First-principles data

Nb₄AlGeC₂ in P-6m2, neutral Ar interstitial, 32-atom cell, from the pure elements by r2SCAN -> formation energy 7.6 eV